Relaxed structures from a DFT study of CH3CH2CH2CH adsorbed on Ir(100)

They can include metastable forms and reference structures, such as a clean host or a free molecule. Learned potentials proposed many of the starting structures, and made any amorphous part.

A slab (C4H8Ir80), relaxed in rev-vdW-DF2 with the first 48 atoms held:
92
Lattice="10.9144 0 0 0 10.9144 0 0 0 27.5" pbc="T T F"
Ir 0 0 6
Ir 2.729 0 6
Ir 5.457 0 6
Ir 8.186 0 6
Ir 0 2.729 6
Ir 2.729 2.729 6
Ir 5.457 2.729 6
Ir 8.186 2.729 6
Ir 0 5.457 6
Ir 2.729 5.457 6
Ir 5.457 5.457 6
Ir 8.186 5.457 6
Ir 0 8.186 6
Ir 2.729 8.186 6
Ir 5.457 8.186 6
Ir 8.186 8.186 6
Ir 1.364 1.364 7.929
Ir 4.093 1.364 7.929
Ir 6.822 1.364 7.929
Ir 9.55 1.364 7.929
Ir 1.364 4.093 7.929
Ir 4.093 4.093 7.929
Ir 6.822 4.093 7.929
Ir 9.55 4.093 7.929
Ir 1.364 6.822 7.929
Ir 4.093 6.822 7.929
Ir 6.822 6.822 7.929
Ir 9.55 6.822 7.929
Ir 1.364 9.55 7.929
Ir 4.093 9.55 7.929
Ir 6.822 9.55 7.929
Ir 9.55 9.55 7.929
Ir 0 0 9.859
Ir 2.729 0 9.859
Ir 5.457 0 9.859
Ir 8.186 0 9.859
Ir 0 2.729 9.859
Ir 2.729 2.729 9.859
Ir 5.457 2.729 9.859
Ir 8.186 2.729 9.859
Ir 0 5.457 9.859
Ir 2.729 5.457 9.859
Ir 5.457 5.457 9.859
Ir 8.186 5.457 9.859
Ir 0 8.186 9.859
Ir 2.729 8.186 9.859
Ir 5.457 8.186 9.859
Ir 8.186 8.186 9.859
Ir 1.364 1.364 11.824
Ir 4.092 1.368 11.827
Ir 6.82 1.362 11.828
Ir 9.55 1.359 11.825
Ir 1.36 4.091 11.812
Ir 4.093 4.096 11.811
Ir 6.825 4.09 11.813
Ir 9.551 4.093 11.817
Ir 1.358 6.82 11.81
Ir 4.093 6.82 11.815
Ir 6.828 6.819 11.81
Ir 9.551 6.821 11.818
Ir 4.093 9.546 11.825
Ir 1.367 9.552 11.829
Ir 6.82 9.551 11.828
Ir 9.551 9.554 11.827
Ir 0.009 0.001 13.647
Ir 8.181 -0.001 13.647
Ir 8.188 2.73 13.638
Ir 10.912 2.73 13.638
Ir 2.716 2.751 13.633
Ir 5.467 2.751 13.638
Ir 0.002 5.457 13.638
Ir 2.727 5.456 13.634
Ir 5.459 5.457 13.635
Ir 8.184 5.456 13.638
Ir 0 8.184 13.639
Ir 2.723 8.164 13.632
Ir 5.464 8.164 13.632
Ir 8.186 8.184 13.639
Ir 2.756 0.003 13.714
Ir 5.427 10.913 13.713
C 4.093 10.866 15.327
H 4.085 9.863 15.789
H 4.256 2.031 15.92
H 6.821 0.167 16.388
C 4.074 1.033 16.379
H 6.747 1.914 16.694
H 3.05 1.074 16.8
C 6.536 0.926 17.137
C 5.068 0.802 17.532
H 7.194 0.797 18.008
H 4.877 10.72 17.968
H 4.836 1.535 18.323

A slab (C4H8Ir80), relaxed in rev-vdW-DF2 with the first 48 atoms held:
92
Lattice="10.9144 0 0 0 10.9144 0 0 0 27.5" pbc="T T F"
Ir 0 0 6
Ir 2.729 0 6
Ir 5.457 0 6
Ir 8.186 0 6
Ir 0 2.729 6
Ir 2.729 2.729 6
Ir 5.457 2.729 6
Ir 8.186 2.729 6
Ir 0 5.457 6
Ir 2.729 5.457 6
Ir 5.457 5.457 6
Ir 8.186 5.457 6
Ir 0 8.186 6
Ir 2.729 8.186 6
Ir 5.457 8.186 6
Ir 8.186 8.186 6
Ir 1.364 1.364 7.929
Ir 4.093 1.364 7.929
Ir 6.822 1.364 7.929
Ir 9.55 1.364 7.929
Ir 1.364 4.093 7.929
Ir 4.093 4.093 7.929
Ir 6.822 4.093 7.929
Ir 9.55 4.093 7.929
Ir 1.364 6.822 7.929
Ir 4.093 6.822 7.929
Ir 6.822 6.822 7.929
Ir 9.55 6.822 7.929
Ir 1.364 9.55 7.929
Ir 4.093 9.55 7.929
Ir 6.822 9.55 7.929
Ir 9.55 9.55 7.929
Ir 0 0 9.859
Ir 2.729 0 9.859
Ir 5.457 0 9.859
Ir 8.186 0 9.859
Ir 0 2.729 9.859
Ir 2.729 2.729 9.859
Ir 5.457 2.729 9.859
Ir 8.186 2.729 9.859
Ir 0 5.457 9.859
Ir 2.729 5.457 9.859
Ir 5.457 5.457 9.859
Ir 8.186 5.457 9.859
Ir 0 8.186 9.859
Ir 2.729 8.186 9.859
Ir 5.457 8.186 9.859
Ir 8.186 8.186 9.859
Ir 1.365 1.363 11.828
Ir 4.091 1.364 11.825
Ir 6.821 1.369 11.811
Ir 9.549 1.371 11.81
Ir 1.368 4.093 11.828
Ir 4.087 4.093 11.827
Ir 6.822 4.093 11.817
Ir 9.55 4.093 11.818
Ir 1.364 6.822 11.827
Ir 4.091 6.822 11.827
Ir 6.819 6.818 11.813
Ir 9.548 6.815 11.81
Ir 1.362 9.55 11.826
Ir 4.097 9.55 11.827
Ir 6.825 9.55 11.811
Ir 9.55 9.55 11.815
Ir 5.481 0.015 13.631
Ir 8.185 0.002 13.634
Ir 10.894 0.006 13.633
Ir 2.729 2.72 13.647
Ir 5.458 2.73 13.639
Ir 8.185 2.726 13.638
Ir 10.912 2.728 13.639
Ir 2.729 5.465 13.648
Ir 5.458 5.454 13.639
Ir 8.185 5.459 13.638
Ir 10.912 5.457 13.639
Ir 5.481 8.174 13.637
Ir 8.187 8.185 13.635
Ir 10.894 8.18 13.632
Ir 2.728 8.211 13.713
Ir 2.733 10.885 13.711
C 2.711 9.543 15.324
H 4.811 9.419 15.829
H 1.721 9.562 15.811
C 3.825 9.539 16.336
H 3.93 0.772 16.532
H 3.704 8.653 16.99
C 3.866 10.81 17.201
H 6 10.75 17.62
H 2.914 10.903 17.751
C 5.046 10.803 18.168
H 5.062 0.8 18.781
H 5.002 9.939 18.849

A slab (C4H8Ir80), relaxed in rev-vdW-DF2 with the first 48 atoms held:
92
Lattice="10.9144 0 0 0 10.9144 0 0 0 27.5" pbc="T T F"
Ir 0 0 6
Ir 2.729 0 6
Ir 5.457 0 6
Ir 8.186 0 6
Ir 0 2.729 6
Ir 2.729 2.729 6
Ir 5.457 2.729 6
Ir 8.186 2.729 6
Ir 0 5.457 6
Ir 2.729 5.457 6
Ir 5.457 5.457 6
Ir 8.186 5.457 6
Ir 0 8.186 6
Ir 2.729 8.186 6
Ir 5.457 8.186 6
Ir 8.186 8.186 6
Ir 1.364 1.364 7.929
Ir 4.093 1.364 7.929
Ir 6.822 1.364 7.929
Ir 9.55 1.364 7.929
Ir 1.364 4.093 7.929
Ir 4.093 4.093 7.929
Ir 6.822 4.093 7.929
Ir 9.55 4.093 7.929
Ir 1.364 6.822 7.929
Ir 4.093 6.822 7.929
Ir 6.822 6.822 7.929
Ir 9.55 6.822 7.929
Ir 1.364 9.55 7.929
Ir 4.093 9.55 7.929
Ir 6.822 9.55 7.929
Ir 9.55 9.55 7.929
Ir 0 0 9.859
Ir 2.729 0 9.859
Ir 5.457 0 9.859
Ir 8.186 0 9.859
Ir 0 2.729 9.859
Ir 2.729 2.729 9.859
Ir 5.457 2.729 9.859
Ir 8.186 2.729 9.859
Ir 0 5.457 9.859
Ir 2.729 5.457 9.859
Ir 5.457 5.457 9.859
Ir 8.186 5.457 9.859
Ir 0 8.186 9.859
Ir 2.729 8.186 9.859
Ir 5.457 8.186 9.859
Ir 8.186 8.186 9.859
Ir 1.365 1.365 11.827
Ir 4.093 1.362 11.826
Ir 6.82 1.365 11.828
Ir 9.55 1.368 11.828
Ir 1.365 4.091 11.827
Ir 4.092 4.097 11.827
Ir 6.822 4.091 11.825
Ir 9.55 4.087 11.827
Ir 1.361 6.819 11.813
Ir 4.093 6.824 11.811
Ir 6.826 6.82 11.811
Ir 9.55 6.821 11.818
Ir 1.358 9.548 11.81
Ir 4.093 9.55 11.815
Ir 6.828 9.549 11.81
Ir 9.55 9.55 11.818
Ir 0.008 2.729 13.648
Ir 8.178 2.729 13.647
Ir 2.717 5.481 13.637
Ir 5.471 5.481 13.632
Ir 8.187 5.458 13.639
Ir 10.912 5.458 13.639
Ir 0.002 8.185 13.638
Ir 2.727 8.186 13.635
Ir 5.459 8.185 13.634
Ir 8.184 8.185 13.638
Ir 0 10.912 13.639
Ir 2.723 10.893 13.632
Ir 5.463 10.894 13.633
Ir 8.186 10.912 13.639
Ir 2.755 2.729 13.714
Ir 5.429 2.732 13.71
C 4.088 2.704 15.324
H 4.104 1.712 15.806
H 3.986 4.803 15.842
C 4.093 3.812 16.342
H 6.241 3.894 16.544
H 3.205 3.697 16.994
C 5.363 3.832 17.21
H 5.446 2.872 17.749
H 5.321 5.961 17.655
C 5.366 5 18.191
H 6.278 5 18.805
H 4.501 4.954 18.871

A slab (C4H8Ir80), relaxed in rev-vdW-DF2 with the first 48 atoms held:
92
Lattice="10.9144 0 0 0 10.9144 0 0 0 27.5" pbc="T T F"
Ir 0 0 6
Ir 2.729 0 6
Ir 5.457 0 6
Ir 8.186 0 6
Ir 0 2.729 6
Ir 2.729 2.729 6
Ir 5.457 2.729 6
Ir 8.186 2.729 6
Ir 0 5.457 6
Ir 2.729 5.457 6
Ir 5.457 5.457 6
Ir 8.186 5.457 6
Ir 0 8.186 6
Ir 2.729 8.186 6
Ir 5.457 8.186 6
Ir 8.186 8.186 6
Ir 1.364 1.364 7.929
Ir 4.093 1.364 7.929
Ir 6.822 1.364 7.929
Ir 9.55 1.364 7.929
Ir 1.364 4.093 7.929
Ir 4.093 4.093 7.929
Ir 6.822 4.093 7.929
Ir 9.55 4.093 7.929
Ir 1.364 6.822 7.929
Ir 4.093 6.822 7.929
Ir 6.822 6.822 7.929
Ir 9.55 6.822 7.929
Ir 1.364 9.55 7.929
Ir 4.093 9.55 7.929
Ir 6.822 9.55 7.929
Ir 9.55 9.55 7.929
Ir 0 0 9.859
Ir 2.729 0 9.859
Ir 5.457 0 9.859
Ir 8.186 0 9.859
Ir 0 2.729 9.859
Ir 2.729 2.729 9.859
Ir 5.457 2.729 9.859
Ir 8.186 2.729 9.859
Ir 0 5.457 9.859
Ir 2.729 5.457 9.859
Ir 5.457 5.457 9.859
Ir 8.186 5.457 9.859
Ir 0 8.186 9.859
Ir 2.729 8.186 9.859
Ir 5.457 8.186 9.859
Ir 8.186 8.186 9.859
Ir 1.368 1.362 11.814
Ir 4.095 1.365 11.828
Ir 6.822 1.364 11.827
Ir 9.553 1.358 11.811
Ir 1.362 4.093 11.812
Ir 4.089 4.092 11.826
Ir 6.824 4.092 11.825
Ir 9.55 4.093 11.815
Ir 1.364 6.827 11.81
Ir 4.094 6.822 11.825
Ir 6.819 6.819 11.829
Ir 9.551 6.828 11.81
Ir 6.818 9.549 11.828
Ir 9.55 9.55 11.818
Ir 1.364 9.551 11.818
Ir 4.099 9.551 11.827
Ir 0.001 0.002 13.638
Ir 5.458 0.006 13.648
Ir 8.189 -0.001 13.639
Ir 2.705 2.719 13.641
Ir 8.207 2.723 13.632
Ir 10.913 2.728 13.635
Ir 0 5.46 13.634
Ir 2.704 5.472 13.63
Ir 8.205 5.463 13.633
Ir 0 8.184 13.638
Ir 2.727 8.188 13.638
Ir 5.456 8.176 13.648
Ir 8.188 8.185 13.64
Ir 2.728 10.912 13.64
Ir 5.462 2.751 13.71
Ir 5.447 5.426 13.711
C 5.478 4.076 15.323
H 6.474 4.118 15.792
H 3.429 3.656 15.884
H 3.657 6.05 16.322
C 4.376 4.013 16.351
H 6.067 6.27 16.963
H 4.662 3.251 17.102
C 4.088 5.35 17.062
C 5.315 5.983 17.714
H 3.304 5.169 17.816
H 5.037 6.892 18.266
H 5.792 5.29 18.425

A slab (C4H8Ir80), relaxed in rev-vdW-DF2 with the first 48 atoms held:
92
Lattice="10.9144 0 0 0 10.9144 0 0 0 27.5" pbc="T T F"
Ir 0 0 6
Ir 2.729 0 6
Ir 5.457 0 6
Ir 8.186 0 6
Ir 0 2.729 6
Ir 2.729 2.729 6
Ir 5.457 2.729 6
Ir 8.186 2.729 6
Ir 0 5.457 6
Ir 2.729 5.457 6
Ir 5.457 5.457 6
Ir 8.186 5.457 6
Ir 0 8.186 6
Ir 2.729 8.186 6
Ir 5.457 8.186 6
Ir 8.186 8.186 6
Ir 1.364 1.364 7.929
Ir 4.093 1.364 7.929
Ir 6.822 1.364 7.929
Ir 9.55 1.364 7.929
Ir 1.364 4.093 7.929
Ir 4.093 4.093 7.929
Ir 6.822 4.093 7.929
Ir 9.55 4.093 7.929
Ir 1.364 6.822 7.929
Ir 4.093 6.822 7.929
Ir 6.822 6.822 7.929
Ir 9.55 6.822 7.929
Ir 1.364 9.55 7.929
Ir 4.093 9.55 7.929
Ir 6.822 9.55 7.929
Ir 9.55 9.55 7.929
Ir 0 0 9.859
Ir 2.729 0 9.859
Ir 5.457 0 9.859
Ir 8.186 0 9.859
Ir 0 2.729 9.859
Ir 2.729 2.729 9.859
Ir 5.457 2.729 9.859
Ir 8.186 2.729 9.859
Ir 0 5.457 9.859
Ir 2.729 5.457 9.859
Ir 5.457 5.457 9.859
Ir 8.186 5.457 9.859
Ir 0 8.186 9.859
Ir 2.729 8.186 9.859
Ir 5.457 8.186 9.859
Ir 8.186 8.186 9.859
Ir 1.361 1.364 11.828
Ir 4.097 1.365 11.825
Ir 6.823 1.364 11.815
Ir 9.547 1.364 11.811
Ir 1.367 4.092 11.828
Ir 4.092 4.091 11.828
Ir 6.824 4.1 11.81
Ir 9.553 4.097 11.813
Ir 1.37 6.821 11.825
Ir 4.089 6.823 11.826
Ir 6.822 6.822 11.818
Ir 9.55 6.822 11.817
Ir 1.365 9.55 11.824
Ir 6.823 9.544 11.81
Ir 9.552 9.546 11.812
Ir 4.091 9.553 11.828
Ir 5.479 2.735 13.632
Ir 8.186 2.73 13.635
Ir 10.892 2.739 13.637
Ir 2.729 5.453 13.646
Ir 5.46 5.458 13.639
Ir 8.187 5.455 13.638
Ir 10.913 5.46 13.638
Ir -0.001 8.184 13.638
Ir 2.728 8.195 13.647
Ir 5.459 8.186 13.639
Ir 8.186 8.188 13.638
Ir 5.479 10.909 13.632
Ir 8.187 10.913 13.634
Ir 10.892 10.902 13.633
Ir 2.726 0.028 13.713
Ir 2.73 2.698 13.713
C 2.778 1.364 15.327
H 3.78 1.358 15.79
H 0.697 1.52 15.919
C 1.696 1.343 16.378
H 2.552 4.093 16.384
H 0.805 4.011 16.686
H 1.659 0.32 16.8
C 1.793 3.806 17.131
C 1.923 2.34 17.529
H 2.919 2.153 17.967
H 1.919 4.467 18.001
H 1.19 2.106 18.319
